Ag2ZnSiSe4 (I-4), uniaxially strained by +2% along [100]; PBE; electron effective mass m*: 0.10 m_e
NiTi2S2Se2 (Cm); GFN1-xTB (tight binding) (remark: doubtful: it relaxed to a cell whose proportions differ from the given one's by over 8%; without LO-TO splitting); ω_max(Γ): 288 cm^-1